DFT results

| Crystal | Symmetry | Case | Functional | Remark | Result |
|---|---|---|---|---|---|
| Ta3GaC | #63 | (130) slab | r²SCAN | on (130), next to Ta | barrier to splitting adsorbed H2O in r2SCAN 0.41 eV; energy of H2O's fragments side by side in r2SCAN -2.21 eV; transition-state energy for splitting H2O in r2SCAN -0.453 eV |
| Ba3LaIn4 | #123 | (104) slab | r²SCAN | - | surface energy 0.56 J/m2 |